- CoPa6Cl15 [Im-3m]: r2SCAN+U+rVV10 Co–Pa nearest-neighbor distance 2.68 Å, Pa–Cl nearest-neighbor distance 2.75 Å
- Y3PdSe2 [Fddd]: r²SCAN electron occupation of the 4d subshell per yttrium atom 2.0, mean energy of the filled yttrium 4d states measured from the Fermi level -2.91 eV, electron occupation of the 4d subshell per palladium atom 9.2, mean energy of the filled palladium 4d states measured from the Fermi level -3.62 eV, electron occupation of the 4p subshell per selenium atom 4.7, mean energy of the filled selenium 4p states measured from the Fermi level -4.64 eV
- Ni3B [Pnma]: r²SCAN formation energy per atom -0.24 eV per atom [experiment: formation enthalpy = -88.9 kJ/mol (orthorhombic, 298 K)]
- Pd5PtGa2 [Pbam]: r²SCAN formation energy per atom -0.45 eV per atom
- Pa2O4Se [R-3m]: r2SCAN shifted to the HSE06 gap with spin–orbit coupling RI at 589 nm (polarization ⊥ c) 3.39, n_c(589 nm) 3.62
- PbH2F6 [C2/c]: HSE calculated minimum vertical gap between the valence and conduction bands 4.36 eV, calculated band gap with SOC 4.38 eV, calculated lowest direct energy gap with spin–orbit effects 4.38 eV
- Cs2RbTiF6 [P-1]: r2SCAN+U onset of opposite-spin states below the top of the valence band 4.58 eV, opposite-spin conduction band edge above the CBM 0.64 eV
- TiTaTe4 [P2/m]: r2SCAN+rVV10 real relative permittivity (n² − k²) at 633 nm 3.7, ε″(633 nm) 4.9
- Ti2VS4 [C2/m]: r²SCAN log-log slope of magnetic moment versus volume 1.99, B 81.6 GPa
- Sr4PdAu3 [Pmm2]: r²SCAN average volume per atom 29.0 Å^3/atom
- Sr11Sb10 [I4/mmm]: r2SCAN+rVV10 net spin magnetisation including spin-orbit coupling 0.82 μB per formula unit
- YFe2AlC [Cmcm]: r²SCAN Fe–C nearest-neighbor distance 1.82 Å, Fe–Al nearest-neighbor distance 2.45 Å, Y–C nearest-neighbor distance 2.60 Å
- Gd2O2ICl [P4mm]: r2SCAN+rVV10 formation energy per atom -3.21 eV per atom
- Cs3Al2P3 [P21/m]: r2SCAN+rVV10 shifted to the HSE06 gap calculated absorption onset relative to the band gap 0.32 eV, energy at which direct absorption first reaches 10 per micrometre 3.03 eV, absorption coefficient at 589 nm from direct transitions 0.73 per μm, η_max of an ideal 0.5 μm thick solar cell (direct transitions only) 17.5 %
- PaCu4Ag [F-43m]: r²SCAN electron effective mass m* 13.00 m0
- WRu2 [C2/m]: r²SCAN free-carrier plasma frequency 5.43 eV, root-mean-square Fermi velocity 4.85 ×10⁵ m/s, ρλ 8.64 ×10⁻¹⁶ Ω m², ħω_p,min 4.47 eV, largest intraband plasma frequency 6.64 eV, electrical resistivity times electron mean free path (ρ·λ) for transport along the best axis 6.01 ×10⁻¹⁶ Ω m²